Calculated properties

Within RPBE, the CsCl-type NiAl(110) / about 5 Å of melt-quenched TaN / CsCl-type NiAl(110) junction (the lowest in energy of 3 small samples, listed from the bottom up, close-packed rows parallel) (remark: the same calculation in r2SCAN missed its lab check; a learned potential made the glass; the film has reacted with the leads) is found to have an unrelaxed work of separation at the weakest rigid cut of 2.25 J m⁻², a relaxed work of separation at the weakest rigid cut of 1.50 J m⁻², a rigid work of separation (between the lower NiAl and the TaN) of 2.25 J/m² and a rigid work of separation (between the TaN and the upper NiAl) of 2.68 J/m².
Ni on Pt's site in free-standing monolayer 1T-PtS2 was studied in rev-vdW-DF2, where its most stable charge state for EF at midgap equals 0.00 e.
An In atom (with a share of the trapped electrons; neighbours O at 2.32, 2.38 and 2.38 Å; nearest metal In at 3.21 Å; 2.25 Å from the defect) at an O vacancy holding one H (charge -1; as H on metal; the missing O was bonded to 2 In and 1 Ga; nearest metals Ga at 1.8 Å, In at 2.2 Å, In at 2.2 Å, Ga at 3.4 Å and In at 3.5 Å) in amorphous oxide with a metal composition of In:Ga:Zn = 2:3:1 was studied in LAK on r2SCAN geometries (remark: such values missed their lab check, which had only other elements; a learned potential made the glass; it may ionize in a larger cell; metals trap two of the electrons, and in HSE06 such forms are almost never as stable as charge +1; includes a lasting rearrangement of the glass), where its ¹¹⁵In quadrupolar coupling constant C_Q equals -228 MHz and its quadrupolar asymmetry parameter ηQ equals 0.26.
substoichiometric polar Pca2_1 Hf0.75Zr0.25O2 with uncompensated oxygen vacancies occupying 3.12% of the O sublattice (stress-free, one quasi-random Hf24Zr8O62 cell, lowest unconstrained path found for polarization reversal in 32 formula units) was studied in r2SCAN+rVV10 (remark: not checked against measurements; a path that begins at a vacancy wasn't tried), where its polarization reversal barrier equals 55.1 meV per formula unit.